Compound	Symmetry	Case	Theory	Result	measured
Na15Pb4	I-43d	-	r2SCAN meta-GGA	density 3.39 g/cm³; energy above competing phases -22 meV/atom; cohesive energy 1.66 eV/atom; states at Fermi level 0.45 per eV per atom	-
SrCd2Ge2	I4/mmm	-	r2SCAN meta-GGA	density 6.35 g/cm³; energy above competing phases 16 meV/atom; cohesive energy 2.70 eV/atom; states at Fermi level 0.41 per eV per atom	density = 6.28 g/cm³ (ThCr2Si2 type, X-ray density, X-ray diffraction)
SrB2S4	P21/c	-	HSE06 hybrid DFT	theoretical least direct gap 3.79 eV; theoretical band gap with spin-orbit coupling 3.79 eV	-
Ca4TiN4	P-1	-	HSE06 hybrid DFT	theoretical least direct gap 2.63 eV; density 3.12 g/cm³; energy above competing phases -52 meV/atom	-
Sc2Hf3Ge4	P21/c	-	r2SCAN+rVV10	elongation of the equilibrium shape 1.03; flatness of the equilibrium shape 1.08; share of the equilibrium shape on its main form of face 16.8 %; mean surface energy of the equilibrium shape 1.86 J/m²; formation energy of a 5 nm particle -0.583 eV per atom; sphericity of the equilibrium shape 0.96	-
Si2Se	P2/c	element: Se	r2SCAN+rVV10	energy of a vacancy of Se in a face 2.27 eV	-
Hf4BN2	Cmcm	-	DFT (PBEsol)	shear modulus 127 GPa; Young's modulus 319 GPa	-
Zr2TcAu (110) surface	Fm-3m	slab: large	r2SCAN meta-GGA	adsorption energy of CO by r2SCAN -2.396 eV	-
Cu4Mo5O17	P-1	-	DD-r2SCANH with spin-orbit coupling	theoretical band gap 1.52 eV	-
antiperovskite Sc3InN	Pm-3m	neutral N vacancy	r2SCAN meta-GGA	change of the net moment by a vacancy 1.97 μB	-
Ca3NiSn3	C2/m	-	r2SCAN meta-GGA	bulk modulus 51 GPa	-
Cr4OsGaC2	P-6m2	-	DFT (PBEsol)	density 9.64 g/cm³; energy above competing phases 30 meV/atom; states at Fermi level 0.64 per eV per atom	-
HgZn2Se3	Cc	-	r2SCAN meta-GGA	formation energy -0.64 eV/atom	-
Sc2N	P-3m1	-	r2SCAN meta-GGA	shear modulus 52 GPa; Young's modulus 134 GPa	-
BiTeSe	C2/m	-	r2SCAN meta-GGA	volume 34.4 Å³/atom	-
post-perovskite CaIrO3 (001) surface	-	sites: 1	RPA, on RPBE's structures	adsorption energy of H in the RPA -1.33 eV; adsorption energy of CH3 in the RPA -0.37 eV; adsorption energy of H less that of CH3 in the RPA -0.95 eV	-
BeCN2	I-4m2	-	r2SCAN, without spin-orbit coupling, averaged at 300 K, over all directions	mean hole mass 0.82 mₑ	-
MgNiAl4	Pmma	(111) surface, no spin	r2SCAN meta-GGA	surface energy 1.18 J/m2	-
TiZn2Ga (221) surface	P4/mmm	-	r2SCAN meta-GGA	surface energy 1.81 J/m2	-
BeAu2SiSe4	I-4	-	r2SCAN+rVV10	formation energy -0.29 eV/atom	-
Na2UGeO6	P21/m	-	HSE06 hybrid DFT	theoretical least direct gap 4.08 eV; theoretical band gap with spin-orbit coupling 3.79 eV	-
Ca5Ni9As7 (21-30) surface	P-6	NSP calculation	r2SCAN meta-GGA	surface energy 0.87 J/m2	-
Fe7Au	Im-3m	-	r2SCAN meta-GGA	bulk modulus 173 GPa	-
La2MoO5	P4/m	-	r2SCAN+U	density 6.14 g/cm³; energy above competing phases 51 meV/atom	-
Mn6AlSi	C2/m	(100) surface	r2SCAN meta-GGA	surface energy 1.74 J/m2	-
Sc6Co16Si7	Fm-3m	-	r2SCAN meta-GGA	spin polarisation of the current, negative for the minority spin 0.00 %; lowest plasma frequency of any direction 1.44 eV; highest plasma frequency of any direction 1.44 eV; resistivity times mean free path 31.9 10⁻¹⁶ Ω m²; resistivity times mean free path, along the best axis 31.9 10⁻¹⁶ Ω m²; resistivity times mean free path, along the worst axis 31.9 10⁻¹⁶ Ω m²	-
bcc K	-	-	r2SCAN meta-GGA	formation energy 0.00 eV/atom	-
Cs2Cd2Te2S	C2/m	-	r2SCAN+rVV10	volume 36.9 Å³/atom	-
AgGe2Si21O48	P1	-	r2SCAN meta-GGA	shear modulus 35 GPa; Young's modulus 81 GPa	-
ZrTaS4	P2/m	scheme: MBD-FI, parts: layers	HSE06+MBD-FI	exfoliation energy in HSE06+MBD-FI 18.7 meV/Å²	-
HgCd3Zn8Te12	P1	-	HSEsol	volume 29.8 Å³/atom	-
Ba3Si2As4	C2/c	-	HSE06 with spin-orbit coupling	theoretical band gap 1.35 eV	-